{"compound": "monoclinic Ge5SiN8", "space_group": "Pm", "system": "C on the N site (CN) (site 2 of 8), 1 in 16", "method": "PET-OMat-S+D3(BJ) (machine-learned potential)", "substitution energy E_sub [eV]": 2.68}